HSE06 with spin–orbit coupling run on sample 11 of silicon contacted by amorphous Ti0.50Si0.50 with the Si atom at site 3 of plane 1 (adjacent to 6 Ti and 2 Si) replaced by P finished: segregation energy from the bulk = -1.10 eV, shift of the electron barrier = -0.043 eV
r2SCAN (VASP, relaxed) run on B substituting for Si in plane 5 (site 2, 4 Si neighbors) at the a-Ti0.50Si0.50/Si interface, sample 20 finished: segregation energy from the bulk = -0.21 eV, shift of the electron barrier = 1.163 eV, volume added by the dopant = -11.1 Å³
HSE06 (VASP, unrelaxed, k points: 2) run on As for Si in plane 2 (site 2, with 1 Ti and 4 Si as neighbours) at a contact of amorphous Ti0.50Si0.50 on Si, sample 7 finished: segregation energy from the bulk = -0.65 eV, shift of the electron barrier = -0.310 eV
r2SCAN (VASP, relaxed) run on sample 4 of an amorphous Ti0.33Si0.67 contact to Si with C inserted in a void within the film (site 1, without neighbours) finished: segregation energy from the bulk = 0.87 eV, shift of the electron barrier = -0.097 eV, volume added by the dopant = -4.27 Å³
HSE06 with spin–orbit coupling run on Sb for Si in plane 2 (site 1, with 4 Si as neighbours) at a contact of amorphous Ti0.50Si0.50 on Si, sample 14 finished: segregation energy from the bulk = -0.61 eV, shift of the electron barrier = -0.02 eV
r2SCAN (VASP, relaxed, k points: 4, spin orbit: False) run on Sn substituting for Si in plane 4 (site 1, 4 Si neighbors) at the a-Mo0.33Si0.67/Si interface, sample 3 finished: segregation energy from the bulk = 0.3 eV, shift of the electron barrier = -0.08 eV, volume added by the dopant = 6.61 Å³
r2SCAN (our DFT code, on VASP's structure, k points: 4) run on substitutional Se on Ge site 2 (2 Ni and 3 Ge neighbors) in the film of the amorphous Ni0.50Ge0.50/Ge contact (sample 3) finished: segregation energy from the bulk = -1.62 eV, shift of the electron barrier = -0.06 eV
HSE06 with spin–orbit coupling run on As substituting for Ge in plane 5 (site 3, 2 Ge and 2 Si neighbors) at the a-Ti0.50(Si,Ge)0.50/Si0.5Ge0.5 interface, sample 22 finished: segregation energy from the bulk = -0.44 eV, shift of the electron barrier = -0.857 eV
r2SCAN (VASP, unrelaxed) run on S substituting for Si in plane 2 (site 2, 4 Si neighbors) at the a-Ni0.50Si0.50/Si interface, sample 4 finished: segregation energy from the bulk = -1.21 eV, shift of the electron barrier = -0.820 eV
HSE06 (VASP, unrelaxed, spin orbit: False) run on In for Ge in plane 3 (site 3, with 2 Ge and 2 Si as neighbours) at a contact of amorphous Ti0.50(Si,Ge)0.50 on Si0.5Ge0.5, sample 10 finished: segregation energy from the bulk = -0.69 eV, shift of the electron barrier = 0.469 eV
HSE06 with spin–orbit coupling run on P for Si in the film (site 1, with 1 Co and 4 Si as neighbours) at a contact of amorphous Co0.50Si0.50 on Si, sample 2 finished: segregation energy from the bulk = -1.05 eV, shift of the electron barrier = -0.230 eV
HSE06 with spin–orbit coupling run on P substituting for Ge in plane 5 (site 3, 2 Ge and 2 Si neighbors) at the a-Ti0.50(Si,Ge)0.50/Si0.5Ge0.5 interface, sample 22 finished: segregation energy from the bulk = -0.44 eV, shift of the electron barrier = -0.886 eV